Ag1 Se2 Y1 [P3m1, No. 156] was studied in PBEsol, where its long-wavelength index of refraction (isotropic average) equals 2.939.
Within PBEsol, As1 B1 Nb2 [P6₃/mmc, No. 194] is found to have a D(E) averaged from about 0.2 eV below to about 0.2 eV above E_F of 0.296 states/eV per atom, a modulus of rigidity (Hill average) of 132.1 GPa, an E_VRH of 326.2 GPa, an elastic stiffness coefficient c11 of 323.5 GPa, an elastic stiffness coefficient c12 of 123.6 GPa and an elastic stiffness coefficient c13 of 146.8 GPa.
Within PBEsol, Hg3 S1 Te2 [C2, No. 5] is found to have a V/N of 28.0 Å³ per atom.
Within HSE06, Ca1 Cs2 F2 H2 [I4/mmm, No. 139] is found to have an electron effective mass m* of 0.59 m0.
VMn2 [I4/mmm] was studied in HSE06, where its V/N equals 11.2 Å³ per atom.
Within OFR2, Ge1 P1 Sr1 [P4/nmm, No. 129] (remark: doubtful: it includes the strain energy of another functional's geometry) is found to have an E_form of -0.71 eV atom⁻¹.
Hf1 S1 Se1 [P3m1, No. 156] (-2% biaxial strain in the (0001) plane) was studied in LDA (remark: doubtful: the gap is so narrow that the bands may be crossed or inverted), where its calculated band-gap energy equals 0.10 eV.
Ni1 O6 Se1 Sr1 [P312, No. 149] was studied in HSE06, where its elastic stiffness coefficient c33 equals 162.4 GPa, its elastic stiffness coefficient c44 equals 47.59 GPa, its ν (Hill average) equals 0.280, its longitudinal wave velocity of the polycrystalline aggregate equals 6.534 km s⁻¹, its speed of sound (shear waves, polycrystal) equals 3.610 km s⁻¹ and its Debye temperature from elastic constants equals 521.0 K.